Computed values

Crystal	Symmetry	Case	Method	Remark	Result
otherwise H-covered Si0.75Ge0.25(001)-2×1	-	reaction SiHCl3(g) → SiHCl2* + Cl* (dissociative adsorption) at the two atoms of one dimer (bare Si and bare Si), 2.41 nm² cell	HSE06-D3(BJ)//r²SCAN+rVV10	r2SCAN+rVV10 missed its lab check on barriers; one random arrangement of the alloy	activation barrier (from the adsorbed state) 0.15 eV; transition-state energy (relative to the separated reactants) -0.36 eV; reverse barrier 2.30 eV; overall barrier (largest rise from any state to a later one) 0.15 eV
ZrO2	P42/nmc	Rh on Zr's site	r²SCAN with HSE06 band edges	less sure for a partly filled d or f shell; the host's gap may be too narrow	transition level above valence band (+6/+4) 1.04 eV; transition level below conduction band (+6/+4) 4.67 eV; transition level above valence band (+4/+3) 1.13 eV; transition level below conduction band (+4/+3) 4.58 eV; transition level above valence band (+1/0) 1.71 eV; transition level below conduction band (+1/0) 4.00 eV
reaction Co(iPr-dad)2* → Co(iPr-dad)* + iPr-dad* on Si-terminated CoSi2(111)	-	iPr-dad: 1,4-diisopropyl-1,4-diazabutadiene	RPBE//rev-vdW-DF2	DFT didn't follow the whole path	energy of the transition state relative to the gas-phase reactant 0.93 eV
Si	Fd-3m	Ge on Si's site at the 90° Shockley partial, Burgers vector 1/6⟨112⟩, line along ⟨110⟩, glide plane (111), core structure: glide set, with the double-period reconstruction, one defect per 15.4 Å of line	r²SCAN	this method missed its lab check	binding energy to the dislocation (positive if they attract, Fermi level 0.07 eV above the valence band) 0.09 eV; binding energy to the dislocation (positive if they attract, Fermi level 0.59 eV above the valence band) 0.09 eV
fluorinated α-Al₂O₃(0001) with 15.3 F/nm²	-	ligand transfer F* + AlCl(CH3)2 → CH3* + AlFCl(CH3), which hands CH3 to a top Al atom (originally bonded to 3 O and 3 F), 1.37 nm² cell	rev-vdW-DF2//r²SCAN+rVV10	r2SCAN+rVV10 missed its lab check on barriers; a surface atom is also pulled from its site	activation barrier (from the adsorbed state) 1.66 eV; transition-state energy (relative to the separated reactants) 1.32 eV; reverse barrier (from the adsorbed products) 0.89 eV
the gas-phase reaction AlH(CH3)2 → AlH(CH2) + CH4	-	-	PBE0-D3(BJ)	the same calculation in ωB97M-V missed its lab check on main-group barriers	activation enthalpy at 298 K (one step) 309.0 kJ/mol; activation entropy at 298 K and 1 bar (one step) -12 J/(mol K)
amorphous SiO₂ with an OH coverage of 4.1 nm⁻²	-	etch step (*O)2Si(OH)2 + HCl(g) → (*O)2SiCl(OH) + H2O(g) (HCl replacing OH), at a site where one Si atom starts bonded to O at 1.60, O at 1.63, O at 1.64, O at 1.64 Å, 1.45 nm² cell	ωB97M-V//r²SCAN+rVV10	r2SCAN+rVV10 missed its lab check on barriers; one patch of a glass that a learned potential made; one site of one small amorphous model; the surface is metastable, as it has a lower form	activation barrier (from the adsorbed state) 0.79 eV; transition-state energy (relative to the separated reactants) 0.50 eV; reverse barrier (from the adsorbed products) 0.32 eV
3C-silicon carbide	-	P_{C}, charge +1, no free-carrier scattering, 1e20 defects/cm³	HSE06 (partly with r²SCAN force constants) + T-matrix and Boltzmann transport	the same calculation in r2SCAN missed its lab check on dopants that give free carriers; the defect's scattering is probably a little low	mean phonon-defect scattering rate (2 THz) 0.061 ns⁻¹; mean phonon-defect scattering rate (3 THz) 0.37 ns⁻¹; mean phonon-defect scattering rate (4 THz) 1.5 ns⁻¹; mean phonon-defect scattering rate (6 THz) 23 ns⁻¹; mean phonon-defect scattering rate (8 THz) 140 ns⁻¹; mean phonon-defect scattering rate (12 THz) 62 ns⁻¹
bare monoclinic HfO₂(1̄11) slab	-	one impact of a neutral 50 eV Ar atom, incident along the normal, on a line that passes 0.80 Å from O 1.2 Å below the top and 1.59 Å from Hf 1.2 Å below the top, slab at 0 K	r²SCAN molecular dynamics	one trajectory, not a mean	kinetic energy of the atoms that stay (at the run's end, after 385 fs) 15.22 eV; gain in potential energy (at the run's end, after 385 fs) 18.89 eV; energy carried off by the damping that stands for the surrounding solid (at the run's end, after 385 fs) 16.50 eV
ion-pair process e⁻ + Ru(CO)₂(N₂) → [Ru(CO)(N₂)]⁻ + [CO]⁺ + e⁻ (gas phase)	-	-	PBE0-D3(BJ)//ωB97X-D3(BJ)	not checked against measurements	thermochemical threshold energy at 0 K 14.54 eV
In-Ga-Zn oxide (amorphous, 1:3:2 metal atomic ratio)	-	O atom (neighbours Ga at 1.81 Å (which has 4 O), Zn at 1.98 Å (4 O), Ga at 2.04 Å (5 O); 2.53 Å from the defect) at interstitial H (charge -1; as H on metal; nearest metals Zn at 1.7 Å, Zn at 1.7 Å, Zn at 2.4 Å, Zn at 3.1 Å and In at 3.1 Å)	r²SCAN	such values missed their lab check; a learned potential made the glass; usually not the lowest form at this charge	quadrupole coupling C_Q of ¹⁷O 6.19 MHz; field-gradient asymmetry η 0.20
an isolated pair of neutral Cu and Os atoms	-	lowest electronic state found, spin-unrestricted	scalar-relativistic LDA	unlike r2SCAN's	net number of unpaired spins (0.8 Å apart) 1; net number of unpaired spins (0.9 Å apart) 1; net number of unpaired spins (1 Å apart) 1; net number of unpaired spins (1.1 Å apart) 1; net number of unpaired spins (1.5 Å apart) 1
an isolated pair of neutral Ne and Fe atoms	-	lowest electronic state found, the interaction energy over the bare nuclei's repulsion	scalar-relativistic r²SCAN	not checked against measurements	screening function (1 Å apart) 0.0117; screening function (1.1 Å apart) 0.00807; screening function (1.2 Å apart) 0.00554; screening function (1.3 Å apart) 0.00375; screening function (1.4 Å apart) 0.00247; screening function (1.5 Å apart) 0.00164
zinc-blende gallium(III) phosphide	No. 216	C_{Ga}, charge +1	r²SCAN	-	distance from C to P (the 4 nearest P) 1.99 Å; stretching force constant between C and P (the 4 nearest P) 4.0 eV/Å²
clean Cu(111)	-	H2O adsorbed on a full inhibitor layer of 3-hexyne (bound by hexyne → C6H9* + ½ H2; 2.7 per nm²), 1.48 nm² cell	rev-vdW-DF2//r²SCAN+rVV10	r2SCAN+rVV10 missed its lab check on layers' densities and losses	molecular adsorption energy (negative if bound) -0.30 eV
bare anatase TiO2(101)	-	etch step *Ti + *OH + HCl(g) → *Ti-Cl + H2O(g) (HCl turning OH into H2O; once the site has reacted with 1 HCl), 1.16 nm² cell	r²SCAN+rVV10	-	Ti-Cl distance at the transition state (a bond that the reaction forms) 2.61 Å; O-H distance at the transition state (a bond that the reaction forms) 1.40 Å; Cl-H distance at the transition state (a bond that the reaction breaks) 1.43 Å; O-Ti distance at the transition state (a bond that the reaction breaks, shorter of two) 2.09 Å; O-Ti distance at the transition state (a bond that the reaction breaks, longer of two) 2.18 Å; lower bound on the transition state's imaginary frequency 444 cm-1
amorphous InGaZnO4 (cooled at 3 K/ps)	-	O atom (bonded to 1 In and 2 Ga; to 2 In and 2 Ga without the defect; 2.63 Å from the defect) at an O vacancy (charge +2; the missing O was bonded to 3 In; nearest metals In at 2.3 Å, In at 2.6 Å, In at 2.7 Å, Ga at 2.8 Å and Ga at 3.1 Å)	r²SCAN	such values missed their lab check; a learned potential made the glass	quadrupole coupling C_Q of ¹⁷O 4.11 MHz; field-gradient asymmetry η 0.49
gaseous Al(O2CH)3	-	name: tris(formato)aluminium	B2GP-PLYP-D3(BJ)//ωB97X-D3(BJ)	not checked against measurements	adiabatic ionization energy (the cation is rearranged) 10.41 eV
layer-ordered wurtzite GaN with Sc on 33.3% of cation sites, filling one basal plane after the next adjacent one	-	stress-free, Ga32Sc16N48 cell, single domain	GGA-PBEsol	not checked against measurements	piezoelectric constant e33 0.98 C/m²; piezoelectric constant e31 -0.37 C/m²; piezoelectric constant e15 -0.36 C/m²; piezoelectric constant e31,f of a clamped film -0.76 C/m²
rhombohedral yttrium oxyfluoride	-	Ruᵢ	r²SCAN with HSE06 band edges	a lower state may be missing; less sure for a partly filled d or f shell; an unsure finite-size correction; the host's gap may be too narrow	transition level above valence band (+3/+2) 2.02 eV; transition level below conduction band (+3/+2) 4.62 eV
the reaction AlClF2* → AlClF* + F* on Al-terminated Al3Ti(110)	-	-	harmonic transition-state theory on RPBE//rev-vdW-DF2	-	log10 of the forward rate constant in s⁻¹ (200 °C) 6.9; log10 of the forward rate constant in s⁻¹ (300 °C) 8.0; log10 of the forward rate constant in s⁻¹ (400 °C) 8.8; log10 of the backward rate constant in s⁻¹ (300 °C, per site at unit coverages) 11.5; log10 of the reaction probability per collision from the gas (300 °C) 0.0
HfZrO4	Pc	vacancy of Zr next to interstitial H, an ordered alloy, in its lowest form at each charge	DD-r²SCAN	not checked against measurements	transition level above valence band (-1/-3) 1.97 eV; pressure coefficient of the transition level's height above the valence band (-1/-3) 7 meV/GPa; pressure coefficient of the transition level's depth below the conduction band (-1/-3) 7 meV/GPa
zinc-blende gallium(III) arsenide	No. 216	Znᵢ, charge +2	PBEsol (partly with r²SCAN force constants) + T-matrix	not checked against measurements; the defect's scattering is probably a little low; a weak resonance can come from the cell's size	resonant phonon-scattering frequency 3.6 THz
gaseous ReOF4⁺	-	singlet, cation of: tetrafluorooxorhenium	ωB97X-D3(BJ)	-	zero-point energy 0.389 eV; lowest harmonic wavenumber 102 cm-1; highest harmonic wavenumber 1198 cm-1